Ti6Bi2N, slab model of the (0001) surface, around 14 Å in thickness, indices relative to the ordered structure's axes, outermost Bi exchanged for Sc
functional: BEEF-vdW
magnetic moment: 0.20 μB/atom

tetragonal Ce2Pd2Cd [P4/mbm]
functional: r2SCAN meta-GGA
magnetic moment: 0.36 μB/atom

Ru4Ir4Co, slab model of the (100) surface, around 8 Å in thickness, indices relative to the ordered structure's axes
functional: MS-B86bl
magnetic moment: 0.19 μB/atom

trigonal RuCo2Ag [P3m1]
functional: DFT-LDA
magnetic moment: 0.71 μB/atom